Within harmonic transition-state theory on r2SCAN+rVV10//rev-vdW-DF2, the surface reaction Al(CH3CH(CH2)CH3)(C5H5)* → Al(CH3CH(CH2)CH3)* + C5H5* on IrAl(110) (Al/Ir termination) (remark: the same calculation in rev-vdW-DF2 missed its lab check on barriers; an adsorbate's ring lies on the surface, and has nearly left its metal; the saddle is mainly another motion than the bond's breaking) is found to have a log₁₀ of the forward rate constant kf (s⁻¹) at 200 °C of 5.2, a log₁₀ of the forward rate constant kf (s⁻¹) at 300 °C of 6.7 and a log₁₀ of the forward rate constant kf (s⁻¹) at 400 °C of 7.8. CH2NH* dissociation to CH2N* + H* on the CoSi2(110) surface exposing both Co and Si was studied in harmonic transition-state theory on RPBE//rev-vdW-DF2, where its log₁₀ of the forward rate constant kf (s⁻¹) at 200 °C equals -0.6, its log₁₀ of the forward rate constant kf (s⁻¹) at 300 °C equals 1.8, its log₁₀ of the forward rate constant kf (s⁻¹) at 400 °C equals 3.4, its lg(k_rev/s⁻¹) at 300 °C, site-normalised, unit coverages equals 4.2 and its log10 of the fraction of gas-phase collisions with the surface that lead to reaction at 300 °C equals -4.5.